DFT results

Within r²SCAN, SrEuFe4P4 in P4/mmm, no. 123 is found to have a largest atom-resolved magnetic moment of 6.75 μB, a magnetization of 0.00 T, a magnitude of the spin polarization at the Fermi level of 0.0 % and a FM stabilisation energy against the most favourable competing order of -103.9 meV per magnetic atom. Gd2ZnSb4 in P-4m2, no. 115 was studied in r2SCAN+rVV10, where its largest atom-resolved magnetic moment equals 7.09 μB, its magnetization equals 0.00 T, its magnitude of the spin polarization at the Fermi level equals 0.0 % and its FM stabilisation energy against the most favourable competing order equals -6 meV per magnetic atom. Within r2SCAN+U, FeHfO3 in Cmcm, no. 63 is found to have a largest atom-resolved magnetic moment of 3.38 μB, a magnetization of 0.00 T and a FM stabilisation energy against the most favourable competing order of -21 meV per magnetic atom. Within r²SCAN, LaMn4Sb12 in Im-3, no. 204 is found to have a largest atom-resolved magnetic moment of 3.50 μB, a magnetization of 0.00 T, a magnitude of the spin polarization at the Fermi level of 0.0 % and a FM stabilisation energy against the most favourable competing order of -35 meV per magnetic atom. Within r2SCAN+U, Cs2V2HBr5 in Amm2, no. 38 is found to have a largest atom-resolved magnetic moment of 1.97 μB, a magnetization of 0.00 T and a FM stabilisation energy against the most favourable competing order of -121 meV per magnetic atom. Within r²SCAN, NiZr4S8 in F-43m, no. 216 (remark: the magnetic order is undecided) is found to have a largest atom-resolved magnetic moment of 0.31 μB, a magnetization of 0.01 T, a magnitude of the spin polarization at the Fermi level of 62 % and a FM stabilisation energy against the most favourable competing order of 3.8 meV per magnetic atom. Within r²SCAN, TlNiMn2O6 in Immm, no. 71 is found to have a largest atom-resolved magnetic moment of 2.98 μB, a magnetization of 0.68 T, a magnitude of the spin polarization at the Fermi level of 85 % and a FM stabilisation energy against the most favourable competing order of -19 meV per magnetic atom. KCoF4 in Cmc21 was studied in r2SCAN+U, where its largest atom-resolved magnetic moment equals 3.06 μB, its magnetization equals 0.00 T and its FM stabilisation energy against the most favourable competing order equals -80 meV per magnetic atom. Within r2SCAN+U, Mg4MnO5 in I4/m is found to have a largest atom-resolved magnetic moment of 4.17 μB, a magnetization of 0.00 T and a FM stabilisation energy against the most favourable competing order of -23 meV per magnetic atom. Cs12Ag6F19 in P1, no. 1 was studied in r²SCAN (remark: the magnetic order is undecided), where its largest atom-resolved magnetic moment equals 0.39 μB, its magnetization equals 0.01 T and its FM stabilisation energy against the most favourable competing order equals 0.0 meV per magnetic atom. Ti9Os3Rh4 in Pm-3m, no. 221 was studied in r²SCAN, where its largest atom-resolved magnetic moment equals 0.65 μB, its magnetization equals 0.00 T, its magnitude of the spin polarization at the Fermi level equals 0.0 % and its FM stabilisation energy against the most favourable competing order equals -20.1 meV per magnetic atom. Within r²SCAN, FeNpO4 in P2/c, no. 13 is found to have a largest atom-resolved magnetic moment of 3.80 μB, a magnetization of 0.00 T and a FM stabilisation energy against the most favourable competing order of -25 meV per magnetic atom. Na5Fe3O8 in C2/m, no. 12 was studied in r2SCAN+U (remark: the magnetic order is undecided), where its largest atom-resolved magnetic moment equals 3.97 μB. ScWF6 in P4/m, no. 83 was studied in r²SCAN, where its largest atom-resolved magnetic moment equals 1.40 μB, its magnetization equals 0.00 T and its FM stabilisation energy against the most favourable competing order equals -95 meV per magnetic atom. Within r²SCAN, Co3H in P-3m1, no. 164 is found to have a largest atom-resolved magnetic moment of 2.01 μB, a magnetization of 0.00 T, a magnitude of the spin polarization at the Fermi level of 0.0 % and a FM stabilisation energy against the most favourable competing order of -28.6 meV per magnetic atom. Within r2SCAN+U, Pb6Fe2O9 in I4/mmm, no. 139 is found to have a largest atom-resolved magnetic moment of 3.65 μB, a magnetization of 0.00 T and a FM stabilisation energy against the most favourable competing order of -278.3 meV per magnetic atom. Within PBE, Mn2NCl in Pna21, no. 33 is found to have a largest atom-resolved magnetic moment of 3.32 μB, a magnetization of 0.00 T and a FM stabilisation energy against the most favourable competing order of -409 meV per magnetic atom. V2CrRuP4 in Cmce, no. 64 was studied in r²SCAN, where its largest atom-resolved magnetic moment equals 2.24 μB, its magnetization equals 0.05 T and its magnitude of the spin polarization at the Fermi level equals 14 %. Within r²SCAN, CeMn2 in Fd-3m, no. 227 is found to have a largest atom-resolved magnetic moment of 3.73 μB, a magnetization of 0.00 T and a magnitude of the spin polarization at the Fermi level of 0.0 %. Within r²SCAN, VMoN2 in P63/mmc, no. 194 is found to have a largest atom-resolved magnetic moment of 1.23 μB, a magnetization of 0.00 T, a magnitude of the spin polarization at the Fermi level of 0.0 % and a FM stabilisation energy against the most favourable competing order of -107 meV per magnetic atom. Within r2SCAN+rVV10, Ca4CrSe5 in C2/m, no. 12 is found to have a largest atom-resolved magnetic moment of 3.56 μB, a magnetization of 0.00 T and a FM stabilisation energy against the most favourable competing order of -4 meV per magnetic atom. Within r2SCAN+rVV10, Ba3FeTe5 in P-62m, no. 189 is found to have a largest atom-resolved magnetic moment of 3.56 μB, a magnetization of 0.00 T, a magnitude of the spin polarization at the Fermi level of 0.0 % and a FM stabilisation energy against the most favourable competing order of -28 meV per magnetic atom. Within r²SCAN, Eu3Pd4As4 in Pmmm (remark: the magnetic order is undecided) is found to have a largest atom-resolved magnetic moment of 6.76 μB, a magnetization of 0.00 T, a magnitude of the spin polarization at the Fermi level of 0.0 % and a FM stabilisation energy against the most favourable competing order of -2 meV per magnetic atom. KIrF7 in R3, no. 146 was studied in r²SCAN, where its largest atom-resolved magnetic moment equals 1.09 μB, its magnetization equals 0.25 T and its FM stabilisation energy against the most favourable competing order equals 2 meV per magnetic atom.